DFT results

Formula	Symmetry	Functional	net magnetic moment μ [Bohr magnetons per atom]
Co₂Ni₄Zn	C2/m	r2SCAN	0.83